First-principles data

| Crystal | Space group | Theory | Result |
|---|---|---|---|
| Hf₄GaAlC₂ | P-6m2 | r2SCAN | elastic constant (C11) 312 GPa; elastic constant (C12) 70.6 GPa; elastic constant (C13) 72.8 GPa; elastic constant (C33) 273 GPa; elastic constant (C44) 108 GPa |
| C3H5N5O3Zn | Cc | r2SCAN+rVV10 | elastic constant (C46) 4.2 GPa |
| Mn₂PS₆ | P-31m | r2SCAN+rVV10 | elastic constant (C11) 187 GPa; elastic constant (C12) 31.5 GPa; elastic constant (C13) 12.3 GPa; elastic constant (C33) 33.0 GPa; elastic constant (C44) 10.5 GPa; elastic constant (C15) 4.3 GPa |
| BaV3O8 | P21/m | r2SCAN+U | elastic constant (C46) 9.3 GPa |